CH₂NH₂(ads) → CHNH₂(ads) + H(ads) on hexagonal MoSi₂(10-11) (Si termination) | optB88-vdW//rev-vdW-DF2 (remark: the same calculation in rev-vdW-DF2 missed its lab check; the surface itself rearranges) | activation barrier from the adsorbed reactant 0.89 eV
reaction Ir(CH2CHCHCH2)Cp(g) + 1/4 N2H4(g) → Ir(s) + CpH(g) + CH2CHCHCH2(g) + 1/4 N2(g) | r²SCAN+rVV10//rev-vdW-DF2 (remark: this method missed its lab check, putting depositions too far uphill) | electronic reaction energy -0.56 eV | reaction free energy with each gas at 1 bar (200 °C) -1.52 eV | reaction free energy with each gas at 1 bar (300 °C) -1.71 eV | reaction free energy with each gas at 1 bar (400 °C) -1.89 eV
otherwise H-covered Si(001)-2×1, band of the scissor of AsH2 bonded to Ge (one mode per cell) at the reacting site after the step AsH3(g) → AsH2* + H* (at the two atoms of one dimer (bare Ge and bare Ge)), 2.4 nm² cell | rev-vdW-DF2 (remark: not checked against measurements; the product may have lower forms) | infrared intensity (per cell, field normal to the surface) 0.3 km/mol
the gas-phase ligand exchange SiH3N(CH3)2 + Al(CH3)3 → SiH3CH3 + Al(N(CH3)2)(CH3)2 | ωB97M-V//ωB97X-D3(BJ) (remark: not checked against measurements) | activation enthalpy at 298 K (from separated reactants, singlet path) 4.0 kJ/mol
clean (10-10) surface of AlN, Cl atom (bonded to Al of the surface) of reacted MoO2Cl2 (split into ClMoO2 (on Al and N) and Cl (on Al)), adsorption density 1.08 nm⁻² | r²SCAN+rVV10 (remark: other products may be lower) | bond length Cl-Al (to the surface) 2.14 Å | height above the adsorbate-free surface's top heavy atom 2.1 Å
gas-phase ion-pair process e⁻ + Ni(OH)₂ → Ni(OH)⁺ + OH⁻ + e⁻ | PBE0-D3(BJ)//ωB97X-D3(BJ) (remark: not checked against measurements) | thermochemical threshold energy at 0 K 10.76 eV
octafluorocyclobutane adsorbed on bare Ru(0001), undissociated, 0.99 molecules/nm² | r²SCAN+rVV10 | deformation energy of the surface 0.00 eV | deformation energy of the adsorbate 0.01 eV | interaction energy of the deformed adsorbate and surface -0.45 eV | nonlocal dispersion term of the adsorption energy -0.38 eV
amorphous SiO₂ surface bearing 4.1 OH groups per nm², reaction [C5H13O2Si]* + Ru(dmbd)(CO)3 → [C5H13O2Si]Ru(dmbd)(CO)2* + CO (Ru(dmbd)(CO)3 = tricarbonyl(2,3-dimethylbutadiene)ruthenium) at a full inhibitor layer of trimethoxy(propyl)silane (bound by Si(nPr)(OMe)3 + H* → SiC5H13O2* + CH4O; 2.8 per nm²), less one molecule per cell,, 1.45 nm² supercell, gas pressure 10 Pa | transition-state theory on optB88-vdW//r²SCAN+rVV10 (remark: not checked against measurements; an unconfirmed saddle; one patch of a glass that a learned potential made; the slab has a lower form; with estimated vibrations) | Arrhenius activation energy of the reaction from the adsorbed state (250 °C) 2.02 eV | log10 of the rate constant of the reaction from the adsorbed state in s⁻¹ (250 °C) -8.4 | log10 of the reverse rate constant in s⁻¹ (250 °C) 11.5 | log10 of the reaction probability per collision (250 °C) -16.5
4H-SiC (P63mc), P on C's site next to a vacancy of C, in its lowest form at each charge | HSE06 (remark: not checked against measurements) | lowest principal value of the elastic dipole (positive if it expands the crystal) (charge -1, Fermi level at the valence band top) -4.8 eV | middle principal value of the elastic dipole (positive if it expands the crystal) (charge -1, Fermi level at the valence band top) 19.4 eV | highest principal value of the elastic dipole (positive if it expands the crystal) (charge -1, Fermi level at the valence band top) 29.6 eV
glassy InGaZnO₄, Zn atom (with a share of the trapped electrons; neighbours O at 1.92, 2.08 and 2.19 Å; nearest metal Ga at 2.41 Å; 2.47 Å from the defect) at interstitial H (charge -1; as a hydroxyl; nearest metals Zn at 2.5 Å, Zn at 2.6 Å, In at 2.6 Å, In at 2.8 Å and Ga at 2.9 Å) | HSE06 ΔSCF on r²SCAN geometries (remark: not checked against measurements; a learned potential made the glass; metals trap two of the electrons, and in HSE06 such forms are almost never as stable as charge +1; includes a lasting rearrangement of the glass; without the cell's charged background, about 0.2 eV higher per unit of positive charge) | core-level Zn 2p binding-energy shift (relative to its element's mean in the defect-free film) -0.05 eV
F dopant at the O site of amorphous In-Zn-O with cation ratio In:Zn = 1:3, O site, d(O–Zn) = 1.93, 2.02, 2.03 Å and d(O–In) = 2.11 Å in the defect-free cell | DD-PBE0 (remark: a learned potential made the glass; not checked against measurements; one site in one model) | reaction energy of filling the O vacancy (negative if favourable) (from ½F2, charge 0 when empty and +1 when filled, Fermi level at the conduction band minimum) -3.75 eV | reaction energy of filling the O vacancy (negative if favourable) (from ½F2, charge +2 when empty and +1 when filled, Fermi level at the conduction band minimum) -4.64 eV
otherwise H-covered Si(001)-2×1, reaction GeH4(g) → GeH3* + H* (dissociative adsorption; GeH3 goes to the Ge atom and H to the Si atom) at the two atoms of one dimer (bare Si and bare Ge), 2.36 nm² cell | transition-state theory on rev-vdW-DF2//r²SCAN+rVV10 (remark: r2SCAN+rVV10 missed its lab check on barriers) | log10 of the rate constant of crossing the barrier in s⁻¹ (from the adsorbed state, 800 °C) 10.4 | log10 of the rate constant of crossing the barrier in s⁻¹ (from the adsorbed state, 1000 °C) 10.7
amorphous TiO₂ surface bearing 4.1 OH groups per nm², reaction O-H* + Mo(cht)(CO)3 → O-Mo(CO)3(cht·H)* (Mo(cht)(CO)3 = tricarbonyl(cycloheptatriene)molybdenum), 1.46 nm² supercell | optB88-vdW//r²SCAN+rVV10 (remark: r2SCAN+rVV10 missed its lab check on barriers; one patch of a glass that a learned potential made) | activation barrier (from the adsorbed state) 0.76 eV | transition-state energy (relative to the separated reactants) -0.43 eV
Y₂Si₂O₇ with an amorphous structure, reaction Y-O + HF → Y-F + H-O of one molecule with one Y-O bond, at one 2.26 Å bond picked for a low transition state and for a low product, with the attacked Y bonded to 8 O, and the leaving O to 1 Si and 2 Y at angles of 98° and 141° to the bond | rev-vdW-DF2 on r²SCAN+rVV10 geometries (remark: the same calculation in r2SCAN+rVV10 missed its lab check on reaction energies; a learned potential made the glass; other bonds change too; the search is unsure in glasses with a metal; the molecule falls apart with no barrier; the attacked bond doesn't fully break) | reaction energy (from the free gas and the empty glass, negative if favourable) -2.04 eV
gas-phase ion-pair formation e⁻ + BH(NHMe)2 → B(NHMe)2⁺ + H⁻ + e⁻ | B2GP-PLYP-D3(BJ)//ωB97X-D3(BJ) (remark: not checked against measurements) | thermochemical threshold energy at 0 K 9.30 eV
gas-phase reaction MoO2Br2 + SiH3NHSiH3 → MoO(N(SiH3)2)(OH)Br2, second reactant: a molecular model of an imide bridge; surface modeled: silicon nitride | ωB97X-D3(BJ) | H-N distance (broken bond, in the product) 4.07 Å | H-N Mayer bond order (broken bond, in the product) 0.00 | Mo-N distance (new bond in the product) 1.88 Å | Mo-N Mayer bond order (new bond in the product) 1.15 | H-O distance (new bond in the product) 0.96 Å | H-O Mayer bond order (new bond in the product) 0.93
BN (F-43m), C on B's site next to a vacancy of B, in its lowest form at each charge | HSE06 (remark: not checked against measurements) | transition level above the valence band top at a hydrostatic volume change of -1.5% (0/-1) 2.311 eV | transition level above the valence band top at a hydrostatic volume change of +1.5% (0/-1) 2.266 eV | transition level above the valence band top at -2% biaxial strain in the (001) plane in the most favourable orientation (0/-1) 2.204 eV | transition level above the valence band top at +2% biaxial strain in the (001) plane in the most favourable orientation (0/-1) 2.029 eV | transition level above the valence band top at -1% strain under uniaxial stress along [110] in the most favourable orientation (0/-1) 2.231 eV | transition level above the valence band top at +1% strain under uniaxial stress along [110] in the most favourable orientation (0/-1) 2.256 eV
gaseous Rh(acac)(C4H6), C4H6: butadiene, acac: acetylacetonato | ωB97M-V//PBE0-D3(BJ) | ground-state spin multiplicity 1
amorphous Si₃N₄, surface groups: 4.3 NH₂/nm² + 4.3 NH/nm², MoF6 adsorbed on a full inhibitor layer of acetic acid (bound by AcOH + NH2* → C2H3O2* + NH3; 4.3 per nm²), 1.16 nm² supercell | r²SCAN+rVV10 (remark: one patch of a glass that a learned potential made; the slab has a lower form) | shortest distance from the molecule's F to the surface's H 2.30 Å | height of the precursor's Mo above the undisturbed layer's top heavy atom 0.3 Å | net Bader charge of the adsorbed molecule -0.32 e
the gas-phase reaction B(iPr)3 → BH(iPr)2 + propene | transition-state theory on CCSD(T)//PBE0-D3(BJ) (remark: not checked against measurements) | log10 of the high-pressure rate constant in s⁻¹ (200 °C) -2.1 | log10 of the high-pressure rate constant in s⁻¹ (300 °C) 0.5 | log10 of the high-pressure rate constant in s⁻¹ (400 °C) 2.4
reaction HF + SiH(OSiH₃)₃ → SiHF(OSiH₃)₂ + SiH₃(OH) in aqueous solution, 1 molar in pure water, molecules treated as undissociated, explicit solvent omitted | ωB97M-V/SMD//B3LYP-D4 (remark: checked against only a few measurements; the continuum hydrates HF too weakly) | Gibbs energy of reaction at 25 °C -27.5 kJ/mol | electronic energy of reaction -21.6 kJ/mol
hydrogenated amorphous silicon carbide (SiC:H) with 42% H (modelled as Si40C44H60), reaction Si-C + H2O → Si-OH + H-C of one molecule with one Si-C bond, at one 1.86 Å bond picked as typical, with the attacked Si bonded to 1 H and 3 C, and the leaving C to 4 Si at angles of 95°, 104° and 109° to the bond | PBE0-D3(BJ) on r²SCAN+rVV10 geometries (remark: the same calculation in r2SCAN+rVV10 missed its lab check on reaction energies; the glass is a bond-switching model) | reaction energy (from the free gas and the empty glass, negative if favourable) 0.70 eV
gaseous Rh(EtCp)(C2H4), name: (ethylcyclopentadienyl)(ethylene)rhodium | ωB97X-D3(BJ) | shortest Rh-C distance (center to ligand) 2.063 Å | longest Rh-C distance (center to ligand) 2.272 Å | C2H4-Rh-EtCp angle 144 degrees
gas-phase DEA reaction TiCl₄(OH₂) + e⁻ → TiCl₃(OH₂)⁻ + Cl | ωB97M-V//ωB97X-D3(BJ) (remark: not checked against measurements; far from the other functionals) | thermochemical threshold energy at 0 K 1.15 eV
Li₂CuSn (No. 216), relaxed using the r2SCAN functional | r²SCAN + spin-orbit coupling | mean Fermi velocity 10.4 ×10⁵ m/s
the reaction TaF2* + H* → TaF* + HF* on N-terminated ε-TaN(10-11) | r²SCAN+rVV10//rev-vdW-DF2 (remark: the same calculation in rev-vdW-DF2 missed its lab check; freeing the products takes more than this barrier; only an estimate, as no saddle converged; a reactant or product has no intact minimum) | activation barrier from the separately adsorbed reactants 3.04 eV
gaseous AlMe3(NHMe2), name: (dimethylamine)trimethylaluminium | B2GP-PLYP-D3(BJ)//ωB97X-D3(BJ) (remark: not checked against measurements) | vertical ionization energy 8.84 eV | adiabatic ionization energy 7.79 eV
F on O's site in amorphous In-Ga-Zn oxide (In:Ga:Zn = 2:1:1), at an O site originally bonded to Zn at 1.91 Å, Zn at 1.95 Å, In at 2.13 Å, In at 2.14 Å, Fermi level at the conduction band minimum, against ½F2 and ½O2 | r2SCAN (remark: a learned potential made the glass; not checked against measurements; one site in one model; may include the glass's own relaxation) | formation energy (charge +1) -0.70 eV
MgO (Fm-3m), As on Mg's site | r2SCAN | Bader charge of the As atom (defect charge +3) 2.83 e | Bader charge of the As atom (defect charge +1) 1.61 e | Bader charge of the As atom (defect charge 0) 1.00 e | Bader charge of the As atom (defect charge -1) 0.34 e | Bader charge of the As atom (defect charge -2) -0.27 e | Bader charge of the As atom (defect charge -3) -0.91 e
the reaction Al(MeCp)I2* → AlI2* + (MeCp)* on Al/Sc-terminated Al3Sc(111) | harmonic transition-state theory on r²SCAN+rVV10//rev-vdW-DF2 (remark: the same calculation in rev-vdW-DF2 missed its lab check on barriers) | log10 of the forward rate constant in s⁻¹ (200 °C) 10.7 | log10 of the forward rate constant in s⁻¹ (300 °C) 11.0 | log10 of the forward rate constant in s⁻¹ (400 °C) 11.2 | log10 of the backward rate constant in s⁻¹ (300 °C, per site at unit coverages) 8.4 | log10 of the reaction probability per collision from the gas (300 °C) 0.0
W-O bond breaking by H₂SO₄(aq) in WO₃ modeled as a WO₂(OH)-OWO₂OH cluster, 1 M pre-complexed etchant, +3 explicit H2O, new metal-ligand bond forms first | LC-ωPBE-D3(BJ)/SMD//B3LYP-D4 (remark: this method missed its lab check; includes the metal's uptake of water; the metal may hold too few waters; forms with a further bridge, which can be much lower, were left out) | Gibbs energy of the product complex relative to the separated reactants (25 °C) 3.6 kJ/mol
gas-phase dissociative ionization e⁻ + Te(iPr)Cl → Te(iPr) + Cl⁺ + 2 e⁻ | ωB97M-V//ωB97X-D3(BJ) (remark: not checked against measurements; a structure keeps a stray imaginary mode) | thermochemical threshold energy at 0 K 15.66 eV